| Compound | Symmetry | System | Functional | Remark | Energy relative to the Fm-3m phase [meV/atom] |
|---|---|---|---|---|---|
| SnCs2Cl6 | I4/mmm, #139 | initial symmetry P4/mnc | vdW-DF-cx | doubtful: it includes the strain energy of another functional's geometry | 0.01 |